Computed values

Compound  Symmetry  Method  400–700 nm absorption cross section per volume of a sphere in water in the small-particle limit [μm²/μm³]  700–1350 nm absorption cross section per volume of a sphere in water in the small-particle limit [μm²/μm³]
Zn2Ga7Al2  C2/m  DFT (r2SCAN)  3.8  1.2
La2Pt8B  Amm2  DFT (r2SCAN)  14  4.0
tetragonal Sc5NS4  No. 139  DFT (r2SCAN)  39  5.4
tetragonal ZrCuAu  No. 107  DFT (r2SCAN)  14  4.4